## ordered Ga₀.₅Al₀.₅Sb (space group P4̄m2, tetragonal), Al-site Nb, ordered alloy
HSE results
distance between Nb and its nearest neighbor Sb in the 0 charge state: 2.73 angstrom
displacement of Nb from the lattice site in charge state 0: 0.04 angstrom